Simulation summary

[LAK on r²SCAN geometries] amorphous InGaZnO4 (cooled at 3 K/ps), O atom (bonded to 1 In, 1 Ga and 1 Zn at 1.79 to 2.15 Å), defect-free, quenched sample 5 (remark: such values missed their lab check; a learned potential made the glass): ¹⁷O C_Q = 5.06 MHz